Calculated properties

We ran HSE06 on orthorhombic MnFe2IrO6 (space group #73) (remark: the magnetic order is undecided) and found that its largest site-resolved magnetic moment is 4.01 Bohr magnetons, its Js is 0.44 T and its energy by which FM order is favored over the best competing order is -70 meV per magnetic atom.
We ran r2SCAN+U+rVV10 on hexagonal Mn3C6N8S3 (space group #174) (remark: the magnetic order is undecided) and found that its largest site-resolved magnetic moment is 4.27 Bohr magnetons, its Js is 0.20 T and its energy by which FM order is favored over the best competing order is -69 meV per magnetic atom.
We ran r2SCAN+U on tetragonal Cu3ZnFe8O16 (space group #115) and found that its largest site-resolved magnetic moment is 4.00 Bohr magnetons, its Js is 1.44 T and its energy by which FM order is favored over the best competing order is -46 meV per magnetic atom.
We ran r2SCAN+U on Cu2ZnNiO5 (space group P-1) and found that its largest site-resolved magnetic moment is 1.44 Bohr magnetons, its Js is 0.00 T and its magnitude of the spin polarisation P at the Fermi energy is 0.00 %.